Li2NdCuOSeS in Pmmn, N on O's site by a hydrogen-like model (on r²SCAN+rVV10's band mass) (remark: a hydrogen-like estimate; 4f levels left out) → acceptor transition level of the dopant relative to the valence-band maximum 0.08 eV, ionization energy of the deepest defect level, measured from the nearer band edge 0.08 eV
BrPS₂Zn₄ in I4̄2m, #121 by hybrid DFT (HSE06) → E_form -0.8 eV/atom
LiAlTa2Nb2O12 in Cmm2 by hybrid DFT (HSE06) → theoretical Eg (direct) 3.89 eV
GaGeNaO₄ in I4̄, #82 by DFT (r2SCAN) → E_form -2.0 eV/atom